First-principles data

## Mn5PdSn2 [P4/mmm, no. 123]
r2SCAN meta-GGA results
theoretical band gap: 0.00 eV

## EuIr4In2Ge4 [I-42m, no. 121]
r2SCAN meta-GGA results
largest atomic moment: 6.80 μB
magnetisation: 0.00 T
lead of parallel spins over the best other order: -5 meV per magnetic atom

## ThTcB4 [Cmmm, no. 65]
r2SCAN meta-GGA results
formation energy: -0.64 eV per atom

## Ba2CuO2Cl [R-3m, no. 166]
r²SCAN+rVV10 results
formation energy: -2.38 eV per atom

## Heusler Ni2VAl
DFT (PBE) results
density: 6.65 g/cm³
energy above competing phases: 45 meV/atom
cohesive energy: 4.97 eV/atom
states at Fermi level: 0.92 per eV per atom

## Te2SO7 [Pmn21, no. 31]
DD-r²SCANH with spin-orbit coupling results
theoretical band gap: 5.93 eV

## LiMnGeF7 [C2]
a learned potential, harmonic, on a structure that the potential relaxed and DFT didn't results
lowest optical phonon at Γ (negative if imaginary) by a learned potential: 58 cm⁻¹
highest phonon at Γ without the LO shift by a learned potential: 697 cm⁻¹
lowest phonon among the waves that double the cell (negative if imaginary) by a learned potential: 16 cm⁻¹
most imaginary phonon (negative, or 0 if there is none) by a learned potential: 0 cm⁻¹
top of the phonon spectrum by a learned potential: 703 cm⁻¹
mean phonon frequency by a learned potential: 323 cm⁻¹

## Re2IrGa [Cmcm, no. 63]
r2SCAN meta-GGA results
volume: 14.6 Å³ per atom